SiP, substitutional arsenic on the phosphorus site (site 3 of 3) in a sheet, 1 in 18 | SCAN (remark: doubtful) | electron affinity 3.88 eV
thortveitite-type In2Ge2O7, (110) facet, 10.5 Å film | DFT (LDA) (remark: doubtful: it includes the strain energy of another functional's geometry) | surface energy 1.17 J/m²
W2S3Se (space group P3m1) | GFN1-xTB (tight binding) | calculated widest gap near the Fermi level 1.569 eV | calculated gap between filled and empty levels 1.569 eV
rhombohedral LaFeO3 (space group R-3c), neutral La vacancy, 30-atom cell | DFT-PBE | mean outward shift of the defect site's first shell of neighbours 0.235 Å | largest shift of a host atom 0.237 Å
Ru, (0001) facet, 6.4 Å film | DFT-PBEsol | density of states within about 0.2 eV of the Fermi level 0.932 states/eV per atom
Mg2GeSiN4 (space group Pc) | DFT-PBEsol | formation energy -0.97 eV per atom
GeTe, (11-20)-cut slab, about 10 Å thick, with Pb for the outermost Ge | PBE0@PBE (remark: doubtful: the step to a band edge, which was taken from another method's bands, may not hold here) | electron affinity 3.40 eV
Sc3AlN4 (space group R-3m) | PBE0 | calculated widest gap near the Fermi level 1.929 eV | calculated gap between filled and empty levels 1.929 eV